First-principles data

Task: estimate the PBEsol result for S substituting for Se (site 1 of 2) in Y8Ge3TeSe4 in R-3m (1 in 8).
Answer: substitution energy -0.56 eV

Task: estimate the r2SCAN result for Sc_Nb (5-fold site) in tetragonal Ba2Nb5O9 in P4/mmm (1 in 10).
Answer: substitution energy -2.07 eV

Task: estimate the MACE-MPA-0+D3(BJ) (machine-learned potential) result for In_Hg in tetragonal HgZnO2 in I-42d (1 in 8).
Answer: substitution energy -2.91 eV

Q: What does LDA give for Au substituting for Zn in ilmenite-type ZnGeO3 in R-3 (1 in 8) (remark: doubtful: it includes the strain energy of another functional's geometry)?
A: The substitution energy is 5.29 eV.

Task: estimate the r2SCAN result for W_Fe (site 4 of 5) in monoclinic Fe7Pt3Ni2 in P2/m (1 in 14) (remark: doubtful: it includes the strain energy of another functional's geometry).
Answer: substitution energy 0.63 eV

Task: estimate the HSE06 result for N_O (6-fold site) in trigonal actinium oxide in P-3m1 (1 in 27).
Answer: substitution energy 5.28 eV

Task: estimate the vdW-DF-C09 result for Sr_Ba in orthorhombic BaCaZnSe3 in Cmcm (1 in 6) (remark: doubtful: it includes the strain energy of another functional's geometry).
Answer: substitution energy 0.33 eV

Q: What does PET-OMat-S (machine-learned potential) give for Co_Zn (5-fold site) in orthorhombic Ba2MgZn3Ga4 in C222 (1 in 9)?
A: The substitution energy is 0.66 eV.

Q: What does MACE-MPA-0 (machine-learned potential) give for N_O (next to 2 Ca and 2 Sn) in orthorhombic Ca3Sn2O7 in Cmc2_1 (1 in 14)?
A: The substitution energy is 4.76 eV.

Task: estimate the SCAN+rVV10 result for Ta_Hf (13-fold site) in monoclinic Hf3Pd4Ge2Si2 in C2/m (1 in 9) (remark: doubtful: it includes the strain energy of another functional's geometry).
Answer: substitution energy 1.81 eV

Q: What does MACE-MPA-0 (machine-learned potential) give for Cu_Zn in tetragonal Sc2RuZn2 in I4/mmm (1 in 10)?
A: The substitution energy is -0.04 eV.

Task: estimate the PBEsol result for Hf substituting for Ca in Ca2YCu4Ge4 in C2/m (1 in 6).
Answer: substitution energy -0.42 eV

Task: estimate the r2SCAN result for Zn_In in monoclinic Pd3InSn2 in C2/m (1 in 6).
Answer: substitution energy 0.52 eV

Q: What does r2SCAN give for Hf_Y (site 3 of 3) in tetragonal Mg4Y5Ag in P4/mmm (1 in 20)?
A: The substitution energy is 1.21 eV.

Task: estimate the r2SCAN+D3(BJ) result for Bi_Sn (next to 6 S) in trigonal ZrSnS2Te2 in P3m1 (1 in 8).
Answer: substitution energy 0.45 eV

Q: What does SOGGA give for Ta substituting for Zr in MgZrRhIn in F-43m (1 in 16) (remark: doubtful: it includes the strain energy of another functional's geometry)?
A: The substitution energy is 1.47 eV.